At the DD-RSH-CAM level, Ti in an interstitial position in wurtzite cadmium(II) sulfide (space group P6₃mc, no. 186) (remark: a lower state may be missing; less sure for a partly filled d or f shell; this method missed its lab check) shows a triple donor level (3+/2+) above Ev of 0.93 eV and a triple donor level (3+/2+) below Ec of 1.88 eV. According to scalar-relativistic r2SCAN, a neutral Mo atom interacting with a neutral Ir atom in vacuum (lowest electronic state found, classical scattering by the repulsive part of the potential, Ir striking Mo at rest, by laboratory energy) (remark: not checked against measurements) has a nuclear stopping cross-section Sn(E) at E = 300 eV of 643 eV Å², a nuclear stopping cross-section Sn(E) at E = 901 eV of 1320 eV Å², a nuclear stopping cross-section Sn(E) at E = 3003 eV of 2630 eV Å² and a nuclear stopping cross-section Sn(E) at E = 9010 eV of 4430 eV Å².